DFT results

| compound | space group | system | method | remark | result |
|---|---|---|---|---|---|
| Hf1 O4 Zr1 | Pc | rhodium dopant on a hafnium site (RhHf), net spin 0 μB at charge -1 and 1 μB at charge -2 | DD-r2SCAN | - | mass-weighted lattice relaxation ΔQ between the -1 and -2 charge states 3.01 amu^½ Å; largest single-atom relaxation between charge states -1 and -2 0.36 Å |
| InGaZnO4 | P2/m | Al on Zn's site next to Li on Zn's site, with its cations ordered, net spin 1 μB at charge +1 and 0 μB at charge 0 | DD-r2SCAN | - | mass-weighted lattice relaxation ΔQ between the +1 and 0 charge states 4.33 amu^½ Å; largest single-atom relaxation between charge states +1 and 0 0.34 Å |
| beta-Ga2O3 | C2/m | Mg on Ga's site next to a vacancy of Ga, on the Ga site with 4 O neighbours at a mean 1.84 Å and the Ga site with 6 O neighbours at a mean 2.00 Å, net spin 1 μB at charge +1 and 2 μB at charge 0, in a metastable form at charge +1 and 0 | HISS | the same atoms are lower as another defect; may be a broken-symmetry spin state; one charge is never the lowest (negative U); the pair isn't bound at some charges | mass-weighted lattice relaxation ΔQ between the +1 and 0 charge states 2.53 amu^½ Å; largest single-atom relaxation between charge states +1 and 0 0.14 Å |
| interstitial-type Ga defect near the boundary of non-crystalline HfO₂ on non-crystalline In₃GaZn₂O₈ | - | 3.5 Å into the amorphous HfO2 from interface 1, bonded to 5 O at charge +3, bonded to 1 Hf + 3 O at charge +1 | HSE06 | one site in one model; one charge is only metastable; not converged with the cell's size; this method missed its lab check; includes rebonding | 1D configuration coordinate offset ΔQ, charge states +3/+1 14.0 amu^½ Å |
| N_O defect near the interface between amorphous HfO₂ and the amorphous InGa₃Zn₂O₈ beneath it | - | 0.6 Å into the amorphous InGa3Zn2O8 from interface 1, at a site bonded to 1 Ga + 1 Hf + 1 Zn | HSE06 | one site in one model; the glass itself may hold the carrier; includes a wider rearrangement of the stack; not converged with the cell's size; this method missed its lab check; includes rebonding | 1D configuration coordinate offset ΔQ, charge states +1/-1 25.6 amu^½ Å |
| alpha-Al₂O₃ | R3̄c | lithium dopant on an aluminum site (LiAl), net spin 1 μB at charge +1 and 0 μB at charge 0 | r2SCAN | the spin is unsure | mass-weighted lattice relaxation ΔQ between the +1 and 0 charge states 1.36 amu^½ Å; largest single-atom relaxation between charge states +1 and 0 0.14 Å |
| CuAu-I ordered InGaAs2 | P-4m2 | Au on Ga's site, net spin 0 μB at charge 0 and 1 μB at charge -1 | HISS | the spin is unsure | mass-weighted lattice relaxation ΔQ between the 0 and -1 charge states 2.09 amu^½ Å; largest single-atom relaxation between charge states 0 and -1 0.07 Å |
| wurtzite AlN | P63mc | Pd on Al's site, net spin 3 μB at charge 0 and 2 μB at charge -1 | HSE06 | - | mass-weighted lattice relaxation ΔQ between the 0 and -1 charge states 0.95 amu^½ Å; largest single-atom relaxation between charge states 0 and -1 0.13 Å |
| Mg1 O1 | - | rhodium dopant on a magnesium site (RhMg), net spin 1 μB at charge +2 and 0 μB at charge +1 | HSE06 | - | mass-weighted lattice relaxation ΔQ between the +2 and +1 charge states 0.98 amu^½ Å; largest single-atom relaxation between charge states +2 and +1 0.08 Å |
| cubic Y₂O₃ | - | silicon dopant on an yttrium site (SiY), on the Y site with 6 O neighbours at a mean 2.28 Å, net spin 1 μB at charge 0 and 0 μB at charge -1, in a metastable form at charge 0 | HSE06 | it has rearranged away from the named sites; one charge is never the lowest (negative U) | mass-weighted lattice relaxation ΔQ between the 0 and -1 charge states 2.40 amu^½ Å; largest single-atom relaxation between charge states 0 and -1 0.15 Å |
| Ga1 N1 | - | manganese–germanium defect pair (MnGa–GeGa), net spin 3 μB at charge +2 and 4 μB at charge +1 | HISS | the pair isn't bound at some charges | mass-weighted lattice relaxation ΔQ between the +2 and +1 charge states 1.35 amu^½ Å; largest single-atom relaxation between charge states +2 and +1 0.14 Å |
| quartz (SiO₂) | P3₂21 | potassium–carbon defect pair (Kᵢ–C_O), net spin 2 μB at charge +1 and 1 μB at charge 0, in a metastable form at charge +1 | HSE06 | - | mass-weighted lattice relaxation ΔQ between the +1 and 0 charge states 8.18 amu^½ Å; largest single-atom relaxation between charge states +1 and 0 1.14 Å |
| Cd1 Te1 | - | germanium dopant on a cadmium site (GeCd), net spin 0 μB at charge +2 and 1 μB at charge +1 | HSE06 | - | mass-weighted lattice relaxation ΔQ between the +2 and +1 charge states 4.03 amu^½ Å; largest single-atom relaxation between charge states +2 and +1 0.14 Å |
| O1 Zn1 | - | hydrogen–fluorine defect pair (Hᵢ–F_O), net spin 1 μB at charge +1 and 0 μB at charge 0 | r2SCAN | one charge is never the lowest (negative U); the pair isn't bound at some charges | mass-weighted lattice relaxation ΔQ between the +1 and 0 charge states 3.93 amu^½ Å; largest single-atom relaxation between charge states +1 and 0 0.69 Å |
| antiferrodistortive SrTiO₃ | - | rhenium dopant on a titanium site (ReTi), net spin 0 μB at charge +3 and 1 μB at charge +2 | r2SCAN | depends on the cell's size; may include a distortion of the host itself | mass-weighted lattice relaxation ΔQ between the +3 and +2 charge states 1.57 amu^½ Å; largest single-atom relaxation between charge states +3 and +2 0.08 Å |
| beta-Si3N4 | P63/m | Ge on Si's site next to Ge on Si's site, net spin 1 μB at charge -1 and 0 μB at charge -2, in a metastable form at charge -1 | HISS | it has rearranged away from the named sites; one charge is never the lowest (negative U) | mass-weighted lattice relaxation ΔQ between the -1 and -2 charge states 4.35 amu^½ Å; largest single-atom relaxation between charge states -1 and -2 0.49 Å |
| Si | - | tin–aluminum defect pair (SnSi–AlSi), net spin 1 μB at charge 0 and 0 μB at charge -1 | HSE06 | the pair isn't bound at some charges | mass-weighted lattice relaxation ΔQ between the 0 and -1 charge states 1.31 amu^½ Å; largest single-atom relaxation between charge states 0 and -1 0.07 Å |
| Al1 As1 | - | aluminum-on-arsenic antisite (AlAs), net spin 0 μB at charge +4 and 1 μB at charge +3 | r2SCAN | one charge is never the lowest (negative U); one charge would lose its carrier to a band | mass-weighted lattice relaxation ΔQ between the +4 and +3 charge states 3.35 amu^½ Å; largest single-atom relaxation between charge states +4 and +3 0.46 Å |
| an O vacancy near the interface of HfO2 on Ge(001) | - | 1.2 Å into the amorphous HfO2 from interface 1, the upper (001) face of Ge against HfO2, at a site bonded to 1 Ge + 1 Hf | HSE06 | one site in one model; a metastable level; not converged with the cell's size; this method missed its lab check; includes rebonding | 1D configuration coordinate offset ΔQ, charge states +1/0 25.1 amu^½ Å |
| monoclinic ZrO₂ | - | vanadium dopant on a zirconium site, net spin 1 μB at charge 0 and 2 μB at charge -1 | HSE06 | - | mass-weighted lattice relaxation ΔQ between the 0 and -1 charge states 3.01 amu^½ Å; largest single-atom relaxation between charge states 0 and -1 0.23 Å |
| As1 Ga1 | - | titanium interstitial (Tiᵢ), net spin 2 μB at charge +2 and 3 μB at charge +1 | HSE06 | - | mass-weighted lattice relaxation ΔQ between the +2 and +1 charge states 1.63 amu^½ Å; largest single-atom relaxation between charge states +2 and +1 0.10 Å |
| zinc-blende GaP | F-43m | Os on Ga's site, net spin 2 μB at charge -1 and 3 μB at charge -2 | DD-r2SCAN | the spin is unsure | mass-weighted lattice relaxation ΔQ between the -1 and -2 charge states 1.81 amu^½ Å; largest single-atom relaxation between charge states -1 and -2 0.09 Å |
| m-HfO₂ | - | tantalum–tin defect pair (TaHf–SnHf), net spin 0 μB at charge -1 and 1 μB at charge -2, in a metastable form at charge -1 | HISS | - | mass-weighted lattice relaxation ΔQ between the -1 and -2 charge states 1.67 amu^½ Å; largest single-atom relaxation between charge states -1 and -2 0.12 Å |
| C | Fd-3m | As on C's site next to a vacancy of C, net spin 1 μB at charge 0 and 0 μB at charge -1 | HSE06 | - | mass-weighted lattice relaxation ΔQ between the 0 and -1 charge states 0.25 amu^½ Å; largest single-atom relaxation between charge states 0 and -1 0.04 Å |